We ran PBEsol+DMFT on MoCu2Ni in P4/mmm (on the lattice of MoRu2Ni) and found that its maximum long-time d-shell magnetic moment in the paramagnetic phase is 1.515 μB and its largest instantaneous d-shell magnetic moment is 2.344 μB.
We ran BEEF-vdW on Sc$_2$AlIn in Fm-3m, #225 and found that its ΔE$_f$ is -0.38 eV/atom.
We ran PET-OMAD-S (machine-learned potential) on the Rb-Li-Bi compound RbLi₂Bi in Fm3̄m, No. 225 and found that its ΔE$_f$ is -0.40 eV/atom.
We ran DFT-PBEsol on CGe$_4$Si in P3m1, #156 and found that its mean density of states in a window of roughly ±0.2 eV centred on E$_F$ is 0.098 states/eV per atom.
We ran SCAN0 on B$_3$AlN$_4$ in Cm, #8 and found that its theoretical minimum direct band gap is 3.877 eV.
When Ga$_4$Si in I4/m, #87 is calculated with DFT (r2SCAN), the ρλ figure of merit for c-axis transport is 6.142 10⁻¹⁶ Ω m².
When Co$_2$NiGe$_2$ in R3m, #160 (at 12 GPa) is calculated with DFT (r2SCAN), the cell volume per atom is 11.1 A^3/atom.
We ran DFT-PBEsol on SiGe in Imm2, #44 (-2.4% biaxial strain in the (001) plane) and found that its strain energy is 12.34 meV atom⁻¹ and its average in-plane normal stress (+ tensile, − compressive) is -3.735 GPa.
When Zr$_4$Nb$_4$AlGa$_3$ in Amm2, #38 is calculated with DFT (r2SCAN), the cell volume per atom is 19.0 A^3/atom.
We ran r²SCAN+D3(BJ)-ATM on ZnCdSn$_3$O$_8$ in Cm, #8 (+1% uniaxial strain along [010]) and found that its mean electronic dielectric constant ε$_∞$ is 3.969 and its directionally averaged long-wavelength refractive index is 1.992.
We ran DFT (r2SCAN) on Al5N2P2As in R3m (-3% uniaxial strain along [1-100], other dimensions held) and found that its lowest optical phonon frequency at Γ (imaginary shown as negative) is 57.14 1/cm.
When Ge$_3$As$_4$ in P-43m, #215 is calculated with PET-OMAD-S (machine-learned potential), the ΔE$_f$ is 0.01 eV/atom.